Calculated properties

compound, space group, system, functional, remark, result
vertical Cu₂WS₄/HfS₂ heterostructure of monolayers, -, -, r2SCAN+rVV10 with HSE06 band edges, -, CBO (Cu₂WS₄ relative to HfS₂) 0.981 eV
Fdd2 Y₃Ge₅(011)/P-42₁m BaTe₃(001) junction, -, -, r2SCAN+rVV10, this method failed a lab check: work of separation, interfacial work of separation 1.06 J m-2
film of Zr₀.₆Al₀.₄O₁.₈ on GaN, -, -, DFT-r2SCAN, a learned potential made the glass, mass density of the insulator 4.51 g/cm3; gate dielectric optical permittivity ε_opt 3.83
I4/mmm Ba₂PbO₄(001)/F-43m NbRuSb(100) junction, -, -, r2SCAN+rVV10, -, interfacial work of separation 2.57 J m-2; shortest interatomic distance across the interface 1.91 Å; interfacial dipole -1.79 eV
Pm-3m TbHg(100)/P4₁2₁2 MgAs₄(100) junction, -, -, r2SCAN+rVV10, this method failed a lab check: work of separation, interfacial work of separation 2.71 J m-2
Fe₅Si₃ contact on Si(001), -, -, r2SCAN with HSE06 band edges, -, n-type Schottky barrier height 0.548 eV; p-type Schottky barrier height 0.571 eV
F-43m GaN(100)/Pa-3 MgSe₂(100) heterostructure, -, -, r2SCAN+rVV10 with HSE06 band edges, -, VBO (GaN relative to MgSe₂) -1.70 eV; CBO (GaN relative to MgSe₂) -1.36 eV
(110) NaPd₄Zn₈ surface, I4/mmm, -, DFT-r2SCAN, -, surface energy γ 1.13 J m-2
R-3c RhF₃(10-14)/R-3m LaSb₅O₁₂(10-14) heterostructure, -, -, r2SCAN+rVV10 with HSE06 band edges, -, VBO (RhF₃ relative to LaSb₅O₁₂) 0.690 eV; CBO (RhF₃ relative to LaSb₅O₁₂) -0.812 eV
AuNi gate electrode on Al₂O₃, -, -, DFT-r2SCAN, a learned potential made the glass, work function of the metal surface exposed by separating the interface 4.93 eV; unrelaxed work of separation 0.864 J m-2
"P6₃mc AlN(11-20)/Fm-3m HfO₂(110) heterostructure, coincidence cell 3", -, -, r2SCAN+rVV10 with HSE06 band edges, -, VBO (AlN relative to HfO₂) 1.39 eV; CBO (AlN relative to HfO₂) 1.61 eV
P6/mmm YCu₅(0001)/Fm-3m CaF₂(111) junction, -, -, r2SCAN+rVV10, -, shortest interatomic distance across the interface 2.11 Å; interfacial dipole 0.473 eV
Pmmn Ag₃Sn(001)/P2₁/c La₂SiO₅(10-1) junction, -, -, r2SCAN+rVV10, -, shortest interatomic distance across the interface 2.16 Å; interfacial dipole 0.811 eV
Co3InSn2, P-6m2, -, DFT-r2SCAN, -, V/N 17.2 Å³ per atom
vertical MoS₂/PdSe₂ heterostructure of monolayers, -, -, r2SCAN+rVV10 with HSE06 band edges, this method failed a lab check: barrier for holes, VBO (PdSe₂ relative to MoS₂) 0.230 eV
"P-6m2 MoP(10-10) on P42/mnm ZnF2(100), fit 4", -, -, r2SCAN+rVV10, this method failed a lab check: work of separation, interfacial work of separation 0.351 J m-2
AlGeSe, R-3m, -, an estimate of the branch point (r2SCAN+rVV10), -, E_CNL − EV -0.32 eV
Ti₃In gate electrode on ZrO₂, -, -, DFT-r2SCAN, a learned potential made the glass, work function of the metal surface exposed by separating the interface 3.54 eV; unrelaxed work of separation 3.43 J m-2
monolayer antimonene on Ti(10-10), -, -, r2SCAN+rVV10 with HSE06 band edges, "the sheet didn't stay whole; this method failed a lab check: a barrier's change between two contacts, against spectra", n-type Schottky barrier height 1.12 eV; p-type Schottky barrier height 0.347 eV
interface of InₓGa₁₋ₓAs (x = 0.6875) with In₀.₇₅Al₀.₂₅As₀.₂₅P₀.₇₅ (substrate: In₀.₅Al₀.₅As(001)), -, -, HSE06 + SOC, -, CBO (In₀.₇₅Al₀.₂₅As₀.₂₅P₀.₇₅ relative to In₀.₆₈₇₅Ga₀.₃₁₂₅As) 0.617 eV; VBO (In₀.₆₈₇₅Ga₀.₃₁₂₅As relative to In₀.₇₅Al₀.₂₅As₀.₂₅P₀.₇₅) 0.474 eV; calculated band gap of In₀.₆₈₇₅Ga₀.₃₁₂₅As 0.479 eV; calculated band gap of In₀.₇₅Al₀.₂₅As₀.₂₅P₀.₇₅ 1.57 eV
I4/mmm In(110)/I-42d ZnGeP₂(100) junction, -, -, r2SCAN+rVV10, this method failed a lab check: work of separation, interfacial work of separation 1.32 J m-2
Y2Zn5Si, Cmcm, (100) surface, DFT-r2SCAN, -, work function Φ 4.22 eV
I4/mmm In(110)/P-6m2 InSe(0001) junction, -, -, r2SCAN+rVV10, this method failed a lab check: work of separation, interfacial work of separation 0.310 J m-2
Im-3m Mo(110) on P-31m BaSb2O6(10-11), -, -, r2SCAN+rVV10 with HSE06 band edges, this method failed a lab check: a barrier's change between two metals on one substrate, n-type Schottky barrier height 0.467 eV; p-type Schottky barrier height 4.40 eV